Calculated properties

C$_{12}$H$_{20}$N$_{10}$O$_{6}$Zn (space group P-1, No. 2) / r2SCAN+rVV10 / volume 9.3 Å³/atom